Computed values

crystal & space group & method & long-wavelength index of refraction & high-frequency dielectric constant & optical constant n at 589 nm & long-wavelength refractive-index anisotropy & birefringence at a wavelength of 589 nm & direct-transition absorption onset at α = 1 × 10⁴ cm⁻¹ [eV] \\
\hline
orthorhombic IrPTe & Pca21 & r2SCAN shifted to the HSE06 gap & 3.86 & 14.9 & 4.68 & 0.152 & 0.567 & 2.12 \\
monoclinic Sm2PmTl3S6 & C2/m & r2SCAN+rVV10 shifted to the HSE06 gap & 2.59 & 6.71 & 2.78 & 0.043 & 0.056 & 3.01 \\